Q: What does DFT (r2SCAN) give for orthorhombic La3NS3 in Pnma?
A: The net magnetic moment is 0.0 μB per atom.

Q: What does DFT (PBE) give for tetragonal InKSe2 in I4/mcm?
A: The net magnetic moment is 0.0 μB per atom.

Q: What does rev-vdW-DF2 give for orthorhombic gallium(I) iodide in Cmcm?
A: The formation energy is -0.4 eV per atom.

Task: estimate the DFT (r2SCAN) result for Rb4TeBr2 in I4/mmm.
Answer: formation energy -1.6 eV per atom